{"formula": "boron nitride (BN)", "sg": "F-43m", "case": "Mg_i defect", "xc": "DD-RSH-CAM", "nearest-neighbor Mg-B distance (charge state +2) [angstrom]": 1.80, "nearest-neighbor Mg-N distance (charge state +1) [angstrom]": 1.77, "nearest-neighbor Mg-N distance (charge state 0) [angstrom]": 1.75}